DFT results

HISS predicts that the AlZnPS(112̄0) surface (R3m) (d_slab = 13.4 Å) has an ionization energy of 6.64 eV.
vdW-DF-C09 predicts that the SnInZn₂Ba(100) surface (P4/nmm) (d_slab = 7.0 Å) has a work function Φ of 3.11 eV.
HSE gives zinc on the silver site in Ag₂La₂O₅ (C2/m) (substitution level 1/8) an electronic DOS in a window of about ±0.4 eV centered on the Fermi energy of 0.119 states/eV per atom.
BEEF-vdW gives a neutral N vacancy (site 3 of 3) in WMo5N3 (P3m1) (36-atom cell) an electronic DOS in a window of about ±0.4 eV centered on the Fermi energy of 0.647 states/eV per atom.
SevenNet-0 (machine-learned potential) gives CoGaGe (P4/nmm) a formation enthalpy of -0.24 eV per atom.
HISS predicts that V₂NiF₁₂ (P1̄) has a magnetization M of 0.13 Bohr magnetons per atom.
r²SCAN gives the (10-10) surface of VAl5 (P6322) (12.6 Å film) (remark: doubtful) an electronic DOS in a window of about ±0.2 eV centered on the Fermi energy of 0.390 states/eV per atom, a spin polarization P close to the Fermi level of -1.69 % and a max. atomic spin moment m_s of 2.508 μ_B.
HSE06+D3(BJ) predicts that a neutral missing selenium atom (site 3 of 5) in ZrHf₄Se₅Te₅ (P3m1) (simulation box of 45 atoms) has an electronic DOS in a window of about ±0.4 eV centered on the Fermi energy of 0.235 states/eV per atom.
DFT-LDA gives the NiPdSb(110) surface (F4̄3m) (d_slab = 4.1 Å) (remark: doubtful: it includes the strain energy of another functional's geometry) a γ_surf of 1.41 J/m^2.
HSE gives a neutral missing phosphorus atom (site 2 of 2) in Sn₃P₄ (R3̄m) (simulation box of 28 atoms) an electronic DOS in a window of about ±0.4 eV centered on the Fermi energy of 0.219 states/eV per atom.
HSE predicts that PdCs₂H₂ (I4/mmm) has a C44 of 1.01 GPa and a VRH Poisson's ratio of 0.347.
HLE17 predicts that PtAgBi6 (R-3) (remark: doubtful) has an electronic DOS in a window of about ±0.4 eV centered on the Fermi energy of 0.517 states/eV per atom.
r²SCAN gives Ba2SrRuO5 (Immm) a magnetization M of 0.12 Bohr magnetons per atom.
r²SCAN predicts that Sn substituting for C (site 6 of 8) in W3Si5C8 (Pm) (1 in 16) has a cell parameter a of 5.897 Å, a lattice constant b of 3.183 Å, a cell length c of 10.25 Å, a doped-site bond distance d_avg, averaged over the 4 nearest neighbours of 2.485 Å and a relative variation of the volume per atom of 5.872 %.
HISS gives a neutral missing rhodium atom in Rh₆In₃B₂Sn₂ (P6̄2m) (simulation box of 26 atoms) an electronic DOS in a window of about ±0.4 eV centered on the Fermi energy of 0.278 states/eV per atom.
r²SCAN gives the Al₅PAsSb₃(010) surface (Imm2) (d_slab = 8.4 Å) a γ_surf of 0.69 J/m^2.
r²SCAN predicts that the BiAg₅Te₆(010) surface (C2/m) (d_slab = 18.6 Å) has an electronic DOS in a window of about ±0.2 eV centered on the Fermi energy of 0.564 states/eV per atom.
GGA-PBEsol gives Pd substituting for Al in chalcopyrite CuAlS2 (I-42d) (1 in 8) (remark: doubtful: the moment doesn't fit the electron count, so bands are partly filled on this k-mesh) a net spin magnetization integrated over the cell of 1.536 μ_B and a max. atomic spin moment m_s of 0.386 μ_B.
GGA-PBEsol predicts that NiAl₇Cu₄O₁₆ (Cmm2) (small pair separation) (remark: doubtful: the cells may differ in a second way, such as a distortion that only some of them made, so their differences needn't come from the stated change) has a pairwise interaction energy ΔE_int (positive = repulsive) of 0.011 eV.
r²SCAN predicts that a neutral Rb interstitial in Rb6AlSb3 (P21/m) (40-atom cell) has a largest displacement magnitude among host-lattice atoms of 1.629 Å.
HSE predicts that dizirconium carbide (P3̄m1) has an electronic DOS in a window of about ±0.4 eV centered on the Fermi energy of 0.535 states/eV per atom.
r²SCAN gives CoNdGe₂ (Cmcm) an electronic DOS in a window of about ±0.2 eV centered on the Fermi energy of 0.786 states/eV per atom, a spin polarization P close to the Fermi level of 29.05 % and a max. atomic spin moment m_s of 2.824 μ_B.
GGA-PBEsol predicts that copper on the germanium site (site 2 of 2) in germanium(IV) nitride (P31c) (substitution level 1/12) (remark: doubtful: the moment doesn't fit the electron count, so bands are partly filled on this k-mesh) has a net spin magnetization integrated over the cell of 2.5 μ_B and a max. atomic spin moment m_s of 0.682 μ_B.
r²SCAN gives zinc on the lithium site (site 3 of 3) in NbLi₂O₃ (C2/m) (substitution level 1/12) a cell parameter a of 5.227 Å, a lattice constant b of 8.811 Å, a cell length c of 5.229 Å, a doped-site bond distance d_avg, averaged over the 6 nearest neighbours of 2.119 Å and a relative variation of the volume per atom of 0.401 %.